- polar orthorhombic (Pca21) HfO2, clamped to the polar phase's (101) plane at -3% biaxial strain, in its own lowest orientation: r2SCAN+rVV10 effective number of nearest neighbors of Hf 6.8, mean bond length of hafnium atoms 2.109 Å, effective number of nearest neighbors of O 3.4, mean bond length of oxygen atoms 2.108 Å